DFT results

crystal	symmetry	system	observed	method	result
GaPON2	P21	temperature: 300, bands: hse06, carriers: electrons, doping: 19	-	derived from HSE06 and from r2SCAN's bands fitted to HSE06's (with spin-orbit coupling)	calculated band gap with SOC 5.65 eV
AuInO₂	R3̄m	temperature: 300, carriers: electrons, doping: 19	-	r²SCAN	calculated band gap with SOC 0.23 eV
ordered Ba₀.₂₅Sr₀.₇₅WON₂	P1	-	-	r2SCANh	calculated band gap with SOC 1.88 eV; volumetric mass density 8.13 g/cm^3; decomposition energy ΔEd (compound minus competing phases) 12 meV per atom
bixbyite gallium oxide	-	temperature: 300, bands: hse06, carriers: electrons, doping: 19	Ga2O3 (γ, defect spinel): band gap 5.0 eV	derived from HSE06 and from r2SCAN's bands fitted to HSE06's (with spin-orbit coupling)	calculated band gap with SOC 4.32 eV
Ba₆PdTi₂O₁₁	Immm	-	-	HSE06	calculated band gap with SOC 3.52 eV
TiGe7O16	Cmmm	-	-	HSE06	calculated band gap with SOC 3.24 eV
Sr₂CuBi	Fm3̄m	temperature: 300, carriers: electrons, doping: 19	-	r²SCAN	calculated band gap with SOC 0.20 eV
La13Bi11O24Se12	Amm2	-	-	HSE06	calculated band gap with SOC 2.54 eV
Cs₂Pd₃PtSe₆	R3̄m	temperature: 300, carriers: electrons, doping: 19	-	r2SCAN's bands with HSE06's correction to the gap (with spin-orbit coupling)	calculated band gap with SOC 1.85 eV
Lu3Cu6ScIn2O12	C2/m	-	-	r2SCAN+U	calculated band gap with SOC 1.92 eV
ordered Mg₁.₅Cd₀.₅Zn₂Si₃As₆S	Pmm2	-	-	r2SCANh	calculated band gap with SOC 0.86 eV; volumetric mass density 4.22 g/cm^3; decomposition energy ΔEd (compound minus competing phases) 76 meV per atom
quaternary Heusler TiFeCoAl	-	temperature: 300, carriers: electrons, doping: 19	-	r2SCAN's bands with HSE06's correction to the gap (with spin-orbit coupling)	calculated band gap with SOC 1.43 eV